Computed values

Au4Sr5 (P2_1/c, No. 14) by r²SCAN -> transparency bandwidth above the lowest plasmon energy 0.00 eV, width of the energy window where the principal components of Re ε differ in sign 0.00 eV, C* 20, L* colour parameter 87, a* (CIE 1976 L*a*b*) -8, b* value 18
Ir2AgS4 (Fd-3m, No. 227) by r²SCAN -> net spin moment 0.0 μB/atom
PdMgP (F-43m, No. 216) by r2SCAN, from the optical spectrum -> free-carrier plasma energy 6.02 eV
GeICl (P2_1/m, No. 11) by r²SCAN -> E_f -0.6 eV per atom
L10 TiGa (P4/mmm) by r²SCAN -> solar absorptivity of a planar surface 47 %, −Re(ε)/Im(ε) at a wavelength of 555 nm 0.00, spectral reflectance at 555 nm 47 %, daylight transmittance at a film thickness of 10 nm 27 %, ΔR between polarizations at 555 nm 0 points, second-highest principal plasma energy divided by the highest 1
GaOCl (Pca21) by a calculation of effective masses (r2SCAN on HSE06+D3's structure, without spin-orbit coupling) -> hole effective mass in the lightest direction 2.01 mₑ, largest principal effective mass of holes 11.1 mₑ, separation ΔE between the top valence band and the next lower band at the hole band edge 0.14 eV, minimum energy separation to the next conduction band for states near the CBM 2.99 eV, minimum energy spacing between the highest and second-highest valence bands near the band edge 0.02 eV
ordered Hg0.25Zn0.75O (C2, No. 5) by r2SCAN+rVV10 -> net spin moment 0.0 μB/atom
ZrCu2Cl6 (P-1, No. 2) by GLLB-SC -> theoretical minimum direct gap minus fundamental gap from GLLB-SC 0.07 eV
MgCo4Ge3 (R3) by r²SCAN -> V/N 12 Å3/atom
AuNa2 (I4/mcm, No. 140) by isotropic Eliashberg theory in PBEsol -> superconducting transition temperature from isotropic Eliashberg theory 0.0 K
potassium trichlorostannate (R-3, No. 148) by r2SCAN+rVV10 -> net spin moment 0.0 μB/atom
LiNb3O8 (P-62m) by HSE06 -> net spin moment 0.0 μB/atom